rhombohedral CdInGaS$_{4}$ (space group R3m); HSE; calculated band-gap energy: 1.39 eV [experiment: CdInGaS4 (phase not stated): band gap = 2.58 eV (single crystal, 20 K, indirect, optical absorption edge)]
KCr2O4 (space group P2/m); r²SCAN (remark: the magnetic order is undecided); largest atomic magnetic moment: 2.13 μB; magnetic polarization J: 0.63 T; absolute DOS spin polarization at E$_{F}$: 100 %; magnetic energy difference ΔE = E$_{other}$ − E$_{FM}$ (lowest-energy other order): 0.0 meV per magnetic atom
tetragonal BaIn$_{2}$Te$_{4}$ (space group I422); r²SCAN+rVV10; crystallographic density D$_{x}$: 5.57 g/cm3; formation energy ΔE$_{cp}$ relative to the most competing phases: 12 meV/atom; cohesive energy of the solid: 3.45 eV atom⁻¹
orthorhombic Fe$_{2}$O$_{3}$ (space group Ima2); r²SCAN+U; magnetization M: 0.25 μ_B/atom [experiment: Fe2O3 (γ): saturation moment per atom = 0.472 μB (4.2 K)]